First-principles data

- perovskite sodium antimonate: HSE computed minimum vertical gap between the valence and conduction bands 3.02 eV [measured: NaSbO3 (ilmenite, R-3): band gap = 3.6 eV]